We ran LAK on r²SCAN geometries on an In atom (bonded to 5 O; 3.94 Å from the defect) at an O vacancy (charge +2; the missing O was bonded to 4 In; nearest metals In at 2.1 Å, In at 2.4 Å, In at 2.6 Å, In at 3.1 Å and In at 3.1 Å) in a-In-Zn-O (cation ratio In:Zn = 5:1) (remark: such values missed their lab check, which had only other elements; a learned potential made the glass) and found that its quadrupole coupling C_Q of ¹¹⁵In is -195 MHz.
When an ordered monolayer of the silanetriol C11H24O3Si (O-H* + R-Si(OH)3 → O-Si(OH)2R* + H2O, R = undec-10-enyl) on β-Si3N4(0001) with 6.0 OH and 6.0 NH per nm² (4 molecules per nm², 2 per cell) is calculated with r²SCAN+rVV10 on rev-vdW-DF2 geometries (remark: not checked against measurements; the silanes aren't cross-linked; the uncoated surface has a lower, rebuilt form), the reaction energy per molecule (from the uncoated surface and the gas, negative if favourable) is -1.08 eV.
We ran DD-r²SCAN on a complex of In substituting for Hf and Nb substituting for Hf in m-hafnium oxide (total magnetic moment 1 μB for q = +1 and 0 μB for q = 0) (remark: from an extrapolated curve; such values missed their lab check) and found that its relaxation energy (charge +1, from the geometry of charge 0) is 1.16 eV and its Huang Rhys factor (charge +1, from the geometry of charge 0) is 36.
When an ordered monolayer of the phosphonic acid C4H11O3P (R-PO(OH)2 → RPO3H* + ½ H2, R = butyl) on bare Ti(0001) substrate is calculated with optB88-vdW on rev-vdW-DF2 geometries (remark: not checked against measurements; r2SCAN+rVV10's magnetism here may be an artefact; a small difference, which magnifies errors; at one density or more, without spin, though the layer may be magnetic; at one density or more, a packing that reacted further is lower, so the layer may not last), the reaction energy per added molecule (on going from 3.37 to 3.85 per nm², negative if favourable) is -3.8 eV.
When the Nb(CH2)(CH3)2Cl2 + CH4 abstraction channel of the gas-phase Nb(CH3)3Cl2 + CH3 reaction is calculated with ωB97X-D3(BJ) (remark: a species has a lower, rearranged form), the Hirshfeld charge on the Nb in the first product is 0.76 e.
When the gas-phase reaction Hf(MeCp)2(CH3)2 + cyclo[NHSiH2NHSiH2] → Hf(NHSiH2NHSiH2(cyclo[C(CH3)CHCHCHCH]))(MeCp)(CH3)2 (second reactant: a molecular model of a silazane ring of two Si; surface modeled: silicon nitride) is calculated with ωB97X-D3(BJ) (remark: the new group bends back onto the metal, which a surface may not allow; a structure keeps a stray imaginary mode), the reaction entropy at 298 K and 1 bar is -161.5 J/(mol K) and the zero-point contribution to the reaction enthalpy is 3.4 kJ/mol.
We ran r²SCAN-D4//ωB97X-D3(BJ) on the gas-phase dissociative electron attachment e⁻ + Cr(CO)4(CNMe) → Cr(CO)4⁻ + CNMe (CNMe: methyl isocyanide) (remark: not checked against measurements) and found that its thermochemical threshold energy at 0 K is 0.01 eV.
When Ge–H bond cleavage in GeH3-H by NH2O⁻ in aqueous solution (direct mechanism with no adduct intermediate, 3 additional explicit waters, etchant concentration 1 mol/L) is calculated with PBE0-D3(BJ)/SMD//B3LYP-D4 (remark: this method missed its lab check; a lower path may exist; ωB97M-V's barriers for Ge and SiGe are far above those from measured etch rates), the Gibbs energy barrier at 25 °C (largest rise from the reactants or any minimum reached first) is 123.4 kJ/mol and the log10 of the Eyring rate per bond in s⁻¹ (25 °C, 1 mol/L of etchant) is -8.8.
When gaseous NbCl3(NHtBu) (name: (tert-butylamido)trichloroniobium) is calculated with ωB97M-V//ωB97X-D3(BJ) (remark: not checked against measurements), the adiabatic ionization energy is 7.14 eV.
When Mo substituting for Si at the C-core vacancy-type Frank partial dislocation in silicon carbide (P63mc, no. 186) (polytype 4H, Burgers vector b = 1/4[0001], line sense ⟨11-20⟩, fault lying in (0001), best core structure located, defects 12.3 Å apart along the core) is calculated with HSE06 on r²SCAN geometries (remark: the same calculation in r2SCAN missed its lab check in Si), the binding energy to the dislocation (positive if they attract, Fermi level 0.74 eV above the valence band) is 2.14 eV and the binding energy to the dislocation (positive if they attract, Fermi level 2.27 eV above the valence band) is 2.32 eV.
When O trapped at a vacancy of Nb in Nb2N (P-31m) (O next to 5 Nb and 2 N) is calculated with r²SCAN, the shortest O-Nb distance is 2.17 Å, the shortest O-N distance is 2.60 Å and the distance of O from the nearest ideal Nb site (a vacated one) is 2.15 Å.
When a Ga atom (bonded to 4 O at 1.84 to 1.96 Å) in a-Ga-Zn-O (cation ratio Ga:Zn = 5:1) (quenched, defect-free, sample ID 4) is calculated with HSE06 on r²SCAN geometries (remark: such values missed their lab check; a learned potential made the glass), the quadrupole coupling C_Q of ⁷¹Ga is 31.6 MHz.
When the layered Ruddlesden-Popper perovskite Ba4Zr3O10 ((001) film strained biaxially by +2%, Cmce symmetry) is calculated with LDA (remark: not checked against measurements; its symmetry isn't settled), the calculated band gap is 3.05 eV.
We ran HSE06 on a complex of O substituting for N and Si substituting for B in zinc blende boron nitride (charge +1, spin 1/2, about Cs symmetry, nucleus: B with 4 N at 1.55 to 1.57 Å, 2.39 Å from the atom with the most spin, mean of 2 alike) (remark: this charge is never the stable one; the sign means little, as η is near 1) and found that its quadrupole coupling eQVzz/h of ¹¹B is -0.21 MHz and its field-gradient asymmetry η is 0.92.
When As on In's site in zinc-blende InP (F-43m) (charge +1, 1 unpaired electron) is calculated with HSE06 (remark: from a small supercell, whose images affect the defect strongly), the on-site force constant of As (softest direction) is 9.0 eV/Å², the on-site force constant of As (intermediate direction) is 9.0 eV/Å² and the on-site force constant of As (stiffest direction) is 9.4 eV/Å².
When an ordered monolayer of the alkyne C8H6 (R-C≡CH → RCC* + ½ H2, R = phenyl) on bare Al(111) substrate (4.15 × 10¹⁴ molecules/cm², 2 per cell) is calculated with rev-vdW-DF2 (remark: not checked against measurements; a thicker slab binds a little more weakly), the reaction energy per molecule (from the uncoated surface and the gas, negative if favourable) is -1.01 eV and the reaction energy per area (from the uncoated surface and the gas, negative if favourable) is -4.2 eV/nm².